First-principles data

## NiAl (Pm-3m), randomly placed W atoms on Al sites, 11.8 per 100 lattice sites, or 24% of the Al sites
GGA-PBEsol results
d_min(W–W): 2.50 angstrom
shortest W–Al distance: 2.77 angstrom
shortest W–Ni distance: 2.33 angstrom
d_min(Al–Al): 2.72 angstrom
shortest Al–Ni distance: 2.30 angstrom
d_min(Ni–Ni): 2.55 angstrom

## amorphous Ru48W12C40, melt-quenched
GGA-PBEsol results
remark: some light atoms bonded to each other; a learned potential made the glass
minimum W–W nearest-neighbour separation: 2.73 angstrom
minimum W–C interatomic distance: 1.96 angstrom
minimum W–Ru interatomic distance: 2.51 angstrom
minimum C–C nearest-neighbour separation: 1.40 angstrom
minimum C–Ru interatomic distance: 1.90 angstrom
minimum Ru–Ru nearest-neighbour separation: 2.48 angstrom